DFT results

We ran r2SCAN+rVV10 on P63/mmc Ti2AlN(0001) on Pnma BaCO3(100) and found that its shortest distance across is 1.97 Å and its interface dipole is 2.28 eV. We ran r2SCAN+rVV10 on the P6_3/mmc Nb2AlC(0001)/R-3m Sb2Te3(0001) interface and found that its shortest distance across is 2.72 Å and its interface dipole is 0.491 eV.